Task: estimate the rev-vdW-DF2 result for the reaction Ru(Cp)* + H* → Ru* + CpH* on Ru(10-11) (remark: this method puts whole depositions too far uphill).
Answer: ΔE_rxn (species adsorbed separately) 0.45 eV